Simulation summary

1. BaCaMoWO8 (I-4): PBEsol0 (remark: doubtful: it includes the strain energy of another functional's geometry) energy of mixing from BaCaW2O8 and BaCaMo2O8 in the I-4 structure -1.501 meV/atom